Q: What does r²SCAN give for La2NiPtN (P21/m) (remark: metallic, and in good metals electrons carry most of the heat)?
A: The bulk/shear modulus ratio is 4.18, the longitudinal wave velocity is 3.82 km s⁻¹, the v_t is 1.63 km s⁻¹, the average speed of sound is 1.84 km s⁻¹, the T_Debye is 201 K and the lower limit of lattice thermal conductivity is 0.53 W m-1 K-1.

Task: estimate the r²SCAN result for Ga2ZnPt5 (Cmmm) (remark: metallic, and in good metals electrons carry most of the heat).
Answer: bulk/shear modulus ratio 2.80, longitudinal wave velocity 4.39 km s⁻¹, v_t 2.16 km s⁻¹, average speed of sound 2.43 km s⁻¹, T_Debye 295 K and lower limit of lattice thermal conductivity 0.81 W m-1 K-1

Task: estimate the r²SCAN+rVV10 result for Ni2BiTe2 (P63/mmc) (remark: metallic, and in good metals electrons carry most of the heat).
Answer: bulk/shear modulus ratio 1.97, longitudinal wave velocity 3.07 km s⁻¹, v_t 1.69 km s⁻¹, average speed of sound 1.88 km s⁻¹, T_Debye 201 K and lower limit of lattice thermal conductivity 0.46 W m-1 K-1

Task: estimate the r²SCAN result for AgAcO2 (P63/mmc).
Answer: bulk/shear modulus ratio 4.42, longitudinal wave velocity 4.05 km s⁻¹, v_t 1.69 km s⁻¹, average speed of sound 1.91 km s⁻¹, T_Debye 205 K and lower limit of lattice thermal conductivity 0.54 W m-1 K-1

Task: estimate the r²SCAN result for ZnCuPdTi (F-43m) (remark: metallic, and in good metals electrons carry most of the heat).
Answer: bulk/shear modulus ratio 3.98, longitudinal wave velocity 4.99 km s⁻¹, v_t 2.16 km s⁻¹, average speed of sound 2.44 km s⁻¹, T_Debye 302 K and lower limit of lattice thermal conductivity 0.89 W m-1 K-1

Q: What does r²SCAN+rVV10 give for α-PbSnF4 (P4/nmm)?
A: The bulk/shear modulus ratio is 2.80, the longitudinal wave velocity is 2.80 km s⁻¹, the v_t is 1.38 km s⁻¹, the average speed of sound is 1.54 km s⁻¹, the T_Debye is 184 K and the lower limit of lattice thermal conductivity is 0.49 W m-1 K-1.

Q: What does r²SCAN+U give for BaVB2O6 (R-3)?
A: The bulk/shear modulus ratio is 2.28, the longitudinal wave velocity is 6.27 km s⁻¹, the v_t is 3.30 km s⁻¹, the average speed of sound is 3.69 km s⁻¹, the T_Debye is 482 K and the lower limit of lattice thermal conductivity is 1.4 W m-1 K-1.

Task: estimate the r²SCAN+rVV10 result for AgTa2F12 (P-1).
Answer: bulk/shear modulus ratio 2.25, longitudinal wave velocity 2.47 km s⁻¹, v_t 1.31 km s⁻¹, average speed of sound 1.46 km s⁻¹, T_Debye 181 K and lower limit of lattice thermal conductivity 0.49 W m-1 K-1

Q: What does r²SCAN give for In2Au3Pd2 (C2/m) (remark: metallic, and in good metals electrons carry most of the heat)?
A: The bulk/shear modulus ratio is 4.60, the longitudinal wave velocity is 3.47 km s⁻¹, the v_t is 1.42 km s⁻¹, the average speed of sound is 1.61 km s⁻¹, the T_Debye is 184 K and the lower limit of lattice thermal conductivity is 0.52 W m-1 K-1.

Task: estimate the r²SCAN result for ZnAg2SiSe4 (I-4).
Answer: bulk/shear modulus ratio 3.60, longitudinal wave velocity 3.82 km s⁻¹, v_t 1.72 km s⁻¹, average speed of sound 1.94 km s⁻¹, T_Debye 200 K and lower limit of lattice thermal conductivity 0.48 W m-1 K-1

Q: What does r²SCAN give for Al3Ir4Mn (Pmmm) (remark: metallic, and in good metals electrons carry most of the heat)?
A: The bulk/shear modulus ratio is 1.90, the longitudinal wave velocity is 5.44 km s⁻¹, the v_t is 3.03 km s⁻¹, the average speed of sound is 3.37 km s⁻¹, the T_Debye is 421 K and the lower limit of lattice thermal conductivity is 1.1 W m-1 K-1.

Q: What does r²SCAN give for Ag2Sr4O (I4/mmm) (remark: metallic, and in good metals electrons carry most of the heat)?
A: The bulk/shear modulus ratio is 2.04, the longitudinal wave velocity is 3.54 km s⁻¹, the v_t is 1.93 km s⁻¹, the average speed of sound is 2.15 km s⁻¹, the T_Debye is 206 K and the lower limit of lattice thermal conductivity is 0.43 W m-1 K-1.